Simulation summary

formula, space group, system, theory, remark, result
cubic boron nitride, -, "nickel at an interstitial site (Ni_i), q = +2, 2 unpaired spins", HSE06 hybrid DFT, -, Ni–B interatomic distance (4 closest B neighbours) 1.79 Å; Ni–B stretching force constant for the 4 nearest B neighbors 20.3 eV/Å²; Ni–N interatomic distance (6 closest N neighbours) 1.89 Å; Ni–N stretching force constant for the 6 nearest N neighbors 14.9 eV/Å²
electron-impact ion-pair formation from gas-phase Y(SiH3)Cl2 giving Y(SiH3)Cl⁺ and Cl⁻, -, -, CCSD(T)//ωB97X-D3(BJ), not checked against measurements, thermochemical reaction threshold ΔE(0 K) 8.27 eV
gaseous HfH3Cl⁺, -, "doublet, rearranged, cation of: chlorotrihydridohafnium", ωB97X-D3(BJ), -, ZPE 0.582 eV; harmonic wavenumber of the lowest-frequency vibration 100 cm-1; highest harmonic vibrational frequency 4070 cm-1
polar orthorhombic (Pca21) ZrO2 with Sn on 3.12% of the cation sites, -, "stress-free, one quasi-random Zr31SnO64 cell", GGA-PBEsol, not checked against measurements, tr(ε_∞)/3 5.51
amorphous Si3N4 with 4.3 NH2 and 4.3 NH per nm², -, "reaction N-H* + HfCl4 → N-HfCl3* + HCl at a full inhibitor layer of butanal (bound by butanal → C4H8O*; 0.9 per nm²), 1.16 nm² cell", optB88-vdW//r2SCAN+rVV10, "not checked against measurements; from a constrained structure, not a true saddle; its edge-sharing tetrahedra may be unusually reactive; one patch of a glass that a learned potential made; the slab has a lower form", "transition-state energy relative to the separated reactants -1.18 eV; surface reaction barrier starting from the adsorbed state 0.68 eV; transition-state destabilization by the inhibitor (positive if raised), inhibited minus uninhibited surface at their respective best sites 0.05 eV"
asymmetric 54.0° grain boundary (-2 -11 8)/(-4 -1 2) (Σ63) in bcc Mo, -, -, r2SCAN + Landauer transport, this method missed its lab check, "Sharvin-corrected specific resistance 0.828 fΩ m²; electron reflection coefficient R (mean), (-2 -11 8) side incidence 49.3 %; electron reflection coefficient R (mean), (-4 -1 2) side incidence 50.2 %; areal Landauer conductance 0.6016 ×10¹⁵ S/m²"
unimolecular decomposition of MoHF4(g) to MoHF3(g) and F(g), -, -, r2SCAN-D4//ωB97X-D3(BJ), not checked against measurements, energy required to break the bond at T = 0 K 4.11 eV
amorphous indium gallium zinc oxide with an atomic ratio of In:Ga:Zn = 4:2:3, -, "In atom (bonded to 6 O; 3.94 Å from the defect) at an O vacancy holding one H (charge -1; as H on metal; the missing O was bonded to 3 In and 1 Zn; nearest metals In at 1.9 Å, In at 2.2 Å, In at 2.2 Å, In at 2.4 Å and Zn at 2.9 Å)", r2SCAN meta-GGA, "such values missed their lab check, which had only other elements; a learned potential made the glass; it may ionize in a larger cell; metals trap two of the electrons, and in HSE06 such forms are almost never as stable as charge +1", indium-115 quadrupolar coupling C_Q -216 MHz; asymmetry η_Q of the quadrupole coupling tensor 0.46
atomic N on the Si-terminated tetragonal MoSi2(112) surface, -, "1.2 N atoms/nm², most stable site", rev-vdW-DF2, this method missed its lab check on pure metals, N adsorbate formation energy relative to NH3(g) less 3/2 H2(g) (negative means exothermic) -0.10 eV
amorphous Al2O3 with 7.2×10¹⁴ OH/cm², -, "reaction [C2H5O]* + MoF6 → F* + [C2H5O]MoF5 at a full inhibitor layer of ethanol (bound by EtOH + OH* → C2H5O* + H2O; 5.4 per nm²), in-plane cell area 1.11 nm²", r2SCAN+rVV10, "not checked against measurements; a higher saddle may lie on the way; from a constrained structure, not a true saddle; one patch of a glass that a learned potential made; the slab has a lower form", transition-state energy relative to the separated reactants -0.51 eV; surface reaction barrier starting from the adsorbed state 0.25 eV
monolayer H-WTe2 on a polar monolayer of α-In2Se3, -, "2×2 on √3×√3 cells, rotated by 30°, the polar layer strained to fit, the polar layer's dipole towards H-WTe2, which lies on its fourfold side", optB86b-vdW, not checked against measurements, valence band offset (H-WTe2's edge minus the polar layer's) 0.337 eV; valence band edge of H-WTe2 relative to the vacuum below the polar layer -6.139 eV; conduction band offset (H-WTe2's edge minus the polar layer's) 0.555 eV; conduction band edge of H-WTe2 relative to the vacuum below the polar layer -4.995 eV
low-density a-InGaZnO4 (ρ = 5.24 g/cm³), -, "O atom (bonded to 1 In and 2 Ga; 3.71 Å from the defect) at interstitial H (charge -1; as a hydroxyl; nearest metals Zn at 2.5 Å, Ga at 2.5 Å, In at 2.6 Å, In at 2.7 Å and Zn at 3.0 Å)", LAK on r2SCAN geometries, "such values missed their lab check; a learned potential made the glass; metals trap two of the electrons, and in HSE06 such forms are almost never as stable as charge +1; includes a lasting rearrangement of the glass", ¹⁷O NMR quadrupolar coupling parameter C_Q 5.11 MHz
diamond cubic silicon, "Fd-3m, No. 227", "platinum at an interstitial site (Pt_i), charge +1, spin 1/2, about C2h symmetry, nucleus: Si with 4 Si at 2.36 to 2.37 Å, 5.96 Å from the atom with the most spin, mean of 4 alike", DD-PBE0 on HSE06 geometries, probably depends on the cell's size; the isotropic part lacks core polarization, Fermi-contact hyperfine coupling a for silicon-29 -2.03 MHz; axial component b of the ²⁹Si hyperfine tensor (A∥ = a + 2b) -1.93 MHz
Mo adatom on free-standing h-BN monolayer containing a four-atom nanopore (one N and its three nearest neighbours) with O in place of its 6 rim atoms, -, -, HSE06+rVV10 on r2SCAN+rVV10 geometries, not checked against measurements; the top is a crossing of two electronic states; assumes that the spin changes freely, through-sheet diffusion barrier from where the atom lands 0.96 eV
an extra Al atom in amorphous Ru50Ta50, -, "relaxed from the largest voids, mean over sites", RPBE on r2SCAN geometries, not checked against measurements; a learned potential made the glass, insertion energy relative to bulk Al -0.36 eV; E_sol at the TS of the minimum-barrier hop (vs. bulk Al) 0.88 eV
Si/Ti-terminated Ti5Si3(0001) with adsorbed SiI2, -, -, optB88-vdW//rev-vdW-DF2, "the same calculation in rev-vdW-DF2 missed its lab check; the program warned about an electronic state; some starts fell apart, so it may be short-lived", "ΔE_ads (negative for stable adsorption) -3.88 eV; formation energy referenced to gas-phase HI, SiH4 and H2 -4.00 eV"